DFT results

formula; space group; case; functional; remark; result
aqueous ligand exchange [GaCl(H2O)5]²⁺ + Cl⁻ → [GaCl2(H2O)4]⁺ + H2O; -; -; DLPNO-CCSD(T)/CBS//B3LYP-D4 plus ωB97M-V/SMD solvation with no outer waters; "the same calculation in ωB97M-V/SMD missed its lab check; the method's mean absolute error on like measurements is 9.5 log units"; log10 of the binding constant at 25 °C 12.3
phosphorus-doped 2H-WSe2 (P63/mmc) at a doping concentration of 2.0×10²¹ cm⁻³ (6.25% of Se sites); -; layered bulk, periodic dopants (q = 0), undoped r2SCAN+rVV10 cell, w/o SOC; r²SCAN on r²SCAN+rVV10 geometries; "not checked against measurements; the sampled k-points may miss some valleys"; Fermi level below the valence band edge (undoped host with as many holes in jellium) 0.461 eV
zinc-blende boron phosphide; F-43m; indium incorporated on the boron sublattice (In_{B}), electrically neutral; PBEsol (partly with r²SCAN force constants) + T-matrix and Boltzmann transport; "the same calculation in r2SCAN missed its lab check; from a small supercell, whose images affect the defect strongly"; "lattice thermal conductivity at 300 K (1e17 defects/cm³) 489 W/(m K); lattice thermal conductivity at 300 K (1e18 defects/cm³) 454 W/(m K); lattice thermal conductivity at 300 K (1e19 defects/cm³) 332 W/(m K); lattice thermal conductivity at 300 K (1e20 defects/cm³) 138 W/(m K)"
initially clean monoclinic HfO2(-111) with 10.7 HF per nm² adsorbed; -; removal of one surface atom as H2O(g), simulation cell with a 1.31 nm² cross-section parallel to the surface; rev-vdW-DF2//r²SCAN+rVV10; "not checked against measurements; a rebuilt layer, which a real surface needn't reach; an upper bound"; removal energy (at the easiest site found, with any ligands taken from the surface) 0.91 eV
amorphous Ga-Zn oxide (Ga:Zn = 5:1); -; Ga atom (bonded to 4 O at 1.80 to 1.89 Å) (the higher in coupling of 2 such), defect-free, quenched sample 2; r²SCAN with semicore states; "such values missed their lab check; a learned potential made the glass"; quadrupole coupling C_Q of ⁷¹Ga -16.3 MHz
bare Cu(111) versus methylated amorphous SiO2 (a model of SiOCH), with 2.8 Si-CH3 and 1.4 OH per nm²; -; "initial uptake of RuO4 after the inhibitor 1,3-dimethylimidazol-2-ylidene (100 Pa; a full layer wherever it stays), precursor at 10 Pa"; transition-state theory on rev-vdW-DF2//r²SCAN+rVV10 (no better than guessing on published processes); "this method missed its lab check on sticking probabilities; first steps on ideal surfaces, not a film's selectivity; one patch of a glass that a learned potential made; the slab may have a lower form; this approach missed its lab check on selectivity; uptake on Cu(111) may be too high; uptake on SiOCH may be too low"; "log10 of the uptake rate on Cu(111) over that on SiOCH (150 °C) 13.8; log10 of the uptake rate on Cu(111) over that on SiOCH (250 °C) 11.9; log10 of the uptake rate on Cu(111) over that on SiOCH (350 °C) 10.6"
SiCl2N(CH3)2* dissociation to N(CH3)2* + SiCl2* on CoSi2(111)-Si; -; -; harmonic transition-state theory on RPBE//rev-vdW-DF2; -; "log10 of the forward rate constant in s⁻¹ (200 °C) 5.4; log10 of the forward rate constant in s⁻¹ (300 °C) 6.8; log10 of the forward rate constant in s⁻¹ (400 °C) 7.8; log10 of the backward rate constant in s⁻¹ (300 °C, per site at unit coverages) 9.0"
substitutional Pt on the S site in freestanding 1T-PtS2 monolayer; -; -; dielectric-dependent range-separated hybrid r²SCAN; -; "most stable charge with Fermi level in mid gap 0.00 e; highest stable charge 1 e; lowest stable charge -1 e"